DFT results

We ran PET-OMat-S (machine-learned potential) on CoTi2Si (F-43m, no. 216) and found that its energy of formation is -0.37 eV/atom.

When In2NSb (P3m1, no. 156) is calculated with CHGNet 0.3.0 (machine-learned potential) (remark: doubtful: it relaxed to a cell whose proportions differ from the given one's by over 8%), the volume is 23.0 Å³/atom.

When Ni3PtFe4 (C2/m, no. 12) is calculated with GGA-PBEsol, the shortest distance from Pt to its first shell of neighbours is 2.526 Å and the longest distance from Pt to its first shell of neighbours is 2.556 Å.

When ZrHf3O8 (P-4m2, no. 115) (under biaxial strain of +1.6% in the (100) plane, other dimensions fixed) is calculated with GGA-PBEsol, the mean distance to the nearest neighbour is 2.072 Å, the shortest distance from Zr to its first shell of neighbours is 2.067 Å and the longest distance from Zr to its first shell of neighbours is 2.083 Å.

When MoNbN2 (Imm2, no. 44) (biaxial ε∥ = +1.5%, (001) plane) is calculated with GGA-PBEsol, the volume is 10.5 Å³/atom.

We ran PET-OMAD-S+D3(BJ) (machine-learned potential) on CuLaOS (P4/nmm, no. 129) and found that its lowest optical phonon at the zone centre (negative if imaginary) is 33.92 cm⁻¹.

When Al5W (P6_322, no. 182) (+1.6% axial strain along [0001] at fixed cross-section) is calculated with r²SCAN, the mean distance to the nearest neighbour is 2.764 Å, the shortest distance from Al to its first shell of neighbours is 2.761 Å and the longest distance from Al to its first shell of neighbours is 2.843 Å.

We ran DFT-LDA on TaSiC2 (Pm, no. 6) (biaxial ε∥ = +2%, (001) plane) (remark: doubtful) and found that its energy relative to the unstrained cell is 10.91 meV/atom.

We ran GGA-PBE on SrBaF2Cl2 (Imma, no. 74) and found that its mean electron mass is 0.59 m_e.

When InAsS2 (P-6m2) is calculated with GGA-PBEsol, the density is 4.827 g/cm³, the mean distance to the nearest neighbour is 2.583 Å, the lattice constant a is 3.429 Å, the lattice constant c is 8.577 Å and the mean distance from the As site to its 6 nearest neighbours is 2.551 Å.

When SnGeSSe (Pm, no. 6) (biaxial ε∥ = +3%, (001) plane) is calculated with r2SCAN+rVV10, the lattice constant a is 4.651 Å, the lattice constant b is 3.991 Å, the lattice constant c is 10.92 Å, the density is 4.952 g/cm³, the mean distance to the nearest neighbour is 2.556 Å and the shortest distance from S to its first shell of neighbours is 2.428 Å.

When AlRhNiCo (I-4m2, no. 119) is calculated with GGA-PBEsol, the density is 8.622 g/cm³, the mean distance to the nearest neighbour is 2.544 Å, the lattice constant a is 3.689 Å, the lattice constant c is 7.007 Å and the mean distance from the Rh site to its 12 nearest neighbours is 2.565 Å.